Calculated properties

PBE predicts that sulfur trioxide in R-3c, rhombohedral has a D_calc of 4.104 g/cm³, an avg. NN distance r_NN of 1.699 Å, a length of lattice vector a of 4.421 Å, a c of 11.48 Å and an average distance from S to its 6 nearest neighbors of 1.699 Å. In experiments on SO3 (phase not stated), the density is 2.285 g/cm³ (195 K).
PBEsol predicts that Pt2LiAg3H4 in C2, monoclinic has a D_calc of 10.86 g/cm³, an avg. NN distance r_NN of 1.790 Å, a length of lattice vector a of 4.678 Å, a b lattice parameter of 10.39 Å, a c of 4.684 Å and an angle β between the conventional lattice vectors a and c of 103.2 deg.
r²SCAN gives Ru2NiPt3Al6 in Cm a D_calc of 10.34 g/cm³, an avg. NN distance r_NN of 2.568 Å, a length of lattice vector a of 8.234 Å, a b lattice parameter of 6.349 Å, a c of 6.524 Å and an angle β between the conventional lattice vectors a and c of 108.4 deg.
r²SCAN gives LiCa3MgB3N6 in R-3m, rhombohedral a D_calc of 2.652 g/cm³, an avg. NN distance r_NN of 1.720 Å, a length of lattice vector a of 10.02 Å, a c of 5.790 Å, an average distance from Ca to its 6 nearest neighbors of 2.547 Å and an average distance from Mg to its 6 nearest neighbors of 2.342 Å.
rVV10 gives PbGeSe2 in Pmn2_1, orthorhombic a D_calc of 6.524 g/cm³, an avg. NN distance r_NN of 2.854 Å, a length of lattice vector a of 4.195 Å, a b lattice parameter of 12.03 Å, a c of 4.416 Å and an average distance from Pb to its 3 nearest neighbors of 3.027 Å.
PBE predicts that HfZrTiWSi8 in P2 has a D_calc of 6.655 g/cm³, an avg. NN distance r_NN of 2.575 Å, a length of lattice vector a of 6.076 Å, a b lattice parameter of 4.906 Å, a c of 6.082 Å and an angle β between the conventional lattice vectors a and c of 91.93 deg.
r²SCAN+D3(BJ) gives ReWMo2P4I4 in Pm a D_calc of 7.386 g/cm³, an avg. NN distance r_NN of 2.501 Å, a length of lattice vector a of 6.168 Å, a b lattice parameter of 3.442 Å, a c of 12.64 Å and an angle β between the conventional lattice vectors a and c of 90.38 deg.
PBE predicts that NbAu in Pm-3m, cubic has a D_calc of 13.26 g/cm³, an avg. NN distance r_NN of 2.868 Å, an average distance from Nb to its 8 nearest neighbors of 2.868 Å and an average distance from Au to its 8 nearest neighbors of 2.868 Å.
PBEsol gives Zr4CN3 in Pm-3m, cubic a D_calc of 7.233 g/cm³, an avg. NN distance r_NN of 2.291 Å, a length of lattice vector a of 4.582 Å, an average distance from N to its 6 nearest neighbors of 2.291 Å and an average distance from C to its 6 nearest neighbors of 2.291 Å.
PBE+D3(BJ) predicts that Sb8Se5S7 in Pm, monoclinic has a D_calc of 5.357 g/cm³, an avg. NN distance r_NN of 2.587 Å, a length of lattice vector a of 11.04 Å, a b lattice parameter of 3.898 Å, a c of 11.48 Å and an angle β between the conventional lattice vectors a and c of 90.45 deg.
PBE predicts that LaLuAl2O6 in I-42m, tetragonal has a D_calc of 7.221 g/cm³, an avg. NN distance r_NN of 2.007 Å, a length of lattice vector a of 5.305 Å, a c of 7.581 Å, an average distance from La to its 12 nearest neighbors of 2.679 Å and an average distance from Lu to its 12 nearest neighbors of 2.667 Å.
PBEsol predicts that Pd3Pt5 in I4/mmm has a D_calc of 18.17 g/cm³, an avg. NN distance r_NN of 2.754 Å, a length of lattice vector a of 5.509 Å, a c of 7.798 Å, an average distance from Pt to its 12 nearest neighbors of 2.755 Å and an average distance from Pd to its 12 nearest neighbors of 2.755 Å.
PBE predicts that tetragonal SiS2 in I-42d has a D_calc of 2.197 g/cm³, an avg. NN distance r_NN of 2.158 Å and an average distance from Si to its 4 nearest neighbors of 2.158 Å. Measurements on SiS2 (Ibam) find a density of 2020 kg/m³, or 2.02 g/cm³ (298 K).
PBEsol gives La2Y2Sc3AlO12 in P-4, tetragonal a D_calc of 5.596 g/cm³, an avg. NN distance r_NN of 2.055 Å, a length of lattice vector a of 5.511 Å, a c of 7.907 Å, an average distance from Al to its 6 nearest neighbors of 1.921 Å and an average distance from Sc to its 6 nearest neighbors of 2.049 Å.
PBEsol gives CuAu-I-type Ga2SbAs a D_calc of 5.459 g/cm³, an avg. NN distance r_NN of 2.523 Å, an average distance from As to its 4 nearest neighbors of 2.493 Å and an average distance from Sb to its 4 nearest neighbors of 2.612 Å.
PBE gives BaSr3In2Ta2O12 in I4mm a D_calc of 6.846 g/cm³, an avg. NN distance r_NN of 2.174 Å, a length of lattice vector a of 5.836 Å, a c of 16.86 Å, an average distance from Ba to its 12 nearest neighbors of 2.967 Å and an average distance from Sr to its 12 nearest neighbors of 2.945 Å.
PBE predicts that Ta3Hf2MnSb2 in Pm, monoclinic has a D_calc of 13.20 g/cm³, an avg. NN distance r_NN of 2.709 Å, a length of lattice vector a of 5.218 Å, a b lattice parameter of 5.365 Å, a c of 5.385 Å and an angle β between the conventional lattice vectors a and c of 90.15 deg.
r²SCAN gives VZr2NbO8 in I-4, tetragonal a D_calc of 5.788 g/cm³, an avg. NN distance r_NN of 1.954 Å, a length of lattice vector a of 5.005 Å and an average distance from Zr to its 8 nearest neighbors of 2.206 Å.
PBEsol gives SnGeSb2Se2Te3 in Cm, monoclinic a D_calc of 6.139 g/cm³, an avg. NN distance r_NN of 2.811 Å, a length of lattice vector a of 13.34 Å, a b lattice parameter of 5.909 Å, a c of 9.264 Å and an angle β between the conventional lattice vectors a and c of 133.7 deg.
LDA gives Y3In3Ga2N8 in Cm, monoclinic a D_calc of 7.307 g/cm³, an avg. NN distance r_NN of 2.226 Å, a length of lattice vector a of 21.11 Å, a b lattice parameter of 3.253 Å, a c of 5.741 Å and an angle β between the conventional lattice vectors a and c of 96.09 deg.
PBEsol predicts that Cs3VCr2F12 in Amm2, orthorhombic has a D_calc of 4.218 g/cm³, an avg. NN distance r_NN of 2.091 Å, a length of lattice vector a of 3.878 Å, a b lattice parameter of 16.58 Å, a c of 9.570 Å and an average distance from V to its 6 nearest neighbors of 1.922 Å.
PBEsol gives InGa4Al3Sb6As2 in Pm, monoclinic a D_calc of 5.048 g/cm³, an avg. NN distance r_NN of 2.571 Å, a length of lattice vector a of 7.430 Å, a b lattice parameter of 4.287 Å, a c of 14.22 Å and an angle β between the conventional lattice vectors a and c of 100.2 deg.
PBE+D3(BJ) predicts that SeS2 in C2 has a D_calc of 3.406 g/cm³, an avg. NN distance r_NN of 2.145 Å, an average distance from Se to its 2 nearest neighbors of 2.273 Å and an average distance from S to its 2 nearest neighbors of 2.177 Å.
PBEsol gives SiGe4C in Cm, monoclinic a D_calc of 4.887 g/cm³, an avg. NN distance r_NN of 2.162 Å, a length of lattice vector a of 19.59 Å, a b lattice parameter of 3.572 Å, a c of 6.847 Å and an angle β between the conventional lattice vectors a and c of 110.3 deg.